Computed values

CaTlBr$_{3}$ in #11 was studied in rVV10, where its volume equals 34.0 Å³ per atom.